DFT results

Within DD-RSH-CAM, interstitial W in Ga3AlP4 [P-43m] (an ordered alloy) is found to have a distance from the W atom to its nearest neighbour, Ga (charge +3) of 2.63 Å, a distance from the W atom to its nearest neighbour, Ga (charge +2) of 2.57 Å, a distance from the W atom to its nearest neighbour, Al (charge +1) of 2.57 Å and a distance from the W atom to its nearest neighbour, Ga (charge 0) of 2.54 Å.